DFT results

Crystal & System & Functional & Remark & Proposed-path barrier height above the adsorbed initial state [eV] & Peak energy of the proposed reaction pathway with respect to the gaseous reactant [eV] \\
\hline
reaction Al(C$_2$H$_5$)$_2$Cl* → Al(C$_2$H$_5$)Cl* + C$_2$H$_5$* on Al/Cu-terminated η2-CuAl(001) (axes b < c < a) & - & RPBE//rev-vdW-DF2 & no saddle was found on the path & 0.09 & -0.62 \\
elementary step MoO$_2$F$_2$* → MoO$_2$F* + F* on B-covered Mo(110) with 23.2 preadsorbed B atoms per nm² & slab cell with a surface area of 1.12 nm² & RPBE//rev-vdW-DF2 & the barrier may be far too high, as the path may not begin at the reactant's lowest pose; the barrier may be far too high, as the top wasn't joined to the reactant; no saddle, as the path falls straight to the products & 0.45 & -0.25 \\